## cubic zinc telluride, under biaxial strain of +2% in the (001) plane, other dimensions fixed
DFT (PBE) results
calculated smallest direct gap: 0.849 eV
expt.: unstrained ZnTe (zinc blende, F-43m): band gap = 2.25 eV

## cubic TaRuBa2O6 (Fm-3m), +1% uniaxial deformation along [001]
PET-OMat-S (machine-learned potential) results
energy difference ΔE with respect to the unstrained lattice: 0.851 meV atom⁻¹
uniaxial stress σ (positive in tension): 1.974 GPa

## monoclinic ZnCd2CaO4 (Pm)
DFT (PBE) results
electron effective mass: 0.18 mₑ

## CdSiS3, atomically thin sheet
r2SCAN meta-GGA results
remark: doubtful
workfunction: 5.03 eV